Computed values

Formula  Space group  Case  Method  Remark  Result
Heusler Co2MnGa  Fm-3m  Pd substituting for Mn, 1 in 8  DFT-r2SCAN  doubtful  net spin magnetisation per cell 34.69 Bohr magnetons
ordered Na₀.₁₂₅Li₀.₈₇₅O  Imm2  -  DFT-r2SCAN  -  atomic volume 10 Å^3/atom
V₄GaGeC₂  P6̄m2  (112̄0) facet, slab thickness = 4.4 Å  r2SCAN+D3(BJ)  -  calculated band-gap energy 0.0 eV
Sr₄Ag  Fdd2  -  DFT-PBEsol  -  atomic volume 47 Å^3/atom
CoAgAl₂  P3̄m1  Al-site Sn (Sn_{Al}), 1/18 substitution  DFT-PBEsol  -  substitution energy E_sub 1.0 eV
MgPd₂Au₅  Pbam  -  r2SCAN+D3(BJ)  -  DOS within ~0.4 eV of E_F 0.254 states/eV per atom
Rb₂Au₂SeTe  Amm2  (010) facet, slab thickness = 3.5 Å  DFT-HSE06  -  nearest-neighbor distance averaged over all atoms 2.808 Å; slab thickness between the outermost nuclei 0.000 Å; minimum nearest-neighbour distance 2.454 Å
La₅AgIn₄  P4/mmm  (110) facet, slab thickness = 5.2 Å  BEEF-vdW  -  calculated band-gap energy 0.0 eV
Ta₄Ir₅Zn  P4/mmm  (101) facet, slab thickness = 11.4 Å  DFT-r2SCAN  -  nearest-neighbor distance averaged over all atoms 2.639 Å; slab thickness between the outermost nuclei 10.54 Å; minimum nearest-neighbour distance 2.527 Å
Ti₆GeSi₂  P31m  -  r2SCAN+rVV10  -  DOS within ~0.4 eV of E_F 0.616 states/eV per atom
Sr₂ZnS₃  Pnma  S-site As (As_{S}) (site 2 of 3), 1/24 substitution  DFT-PBEsol  -  substitution energy E_sub 3.1 eV
CaGe₂As₂  R3̄m  atomically thin sheet, 3L  MS-PBEl  -  DOS within ~0.2 eV of E_F 0.045 states/eV per atom